Calculated properties

gas-phase dissociative ionization e⁻ + BH3(NMe3) → BH2(NMe3) + H⁺ + 2 e⁻
functional: CCSD(T)//ωB97X-D3(BJ)
remark: not checked against measurements
thermochemical threshold at 0 K: 17.94 eV

the gas-phase dissociative electron attachment e⁻ + RhBr2 → RhBr + Br⁻
functional: ωB97M-V//ωB97X-D3(BJ)
remark: not checked against measurements
thermochemical threshold at 0 K: -0.85 eV